Computed values

crystal & space group & case & method & result \\
\hline
Ir₂RhS₈ & P1̄ & - & DFT-PBEsol & formation energy -0.47 eV per atom \\
BaLaTi2N5 & P4/mmm & +1% uniaxial strain along [001] & DFT-PBEsol & volume 14.0 Å³ per atom \\